Computed values

Q: What does DFT-PBEsol give for LiCuCl2 (No. 31)?
A: The lattice parameter a is 3.806 Å, the unit-cell edge length b is 6.516 Å, the c is 6.209 Å, the theoretical density is 3.050 g cm⁻³ and the mean distance to the closest neighbouring atom is 2.301 Å.

Task: estimate the PBE+U result for Cr2MnF12 (No. 122).
Answer: lattice parameter a 7.670 Å and c 15.75 Å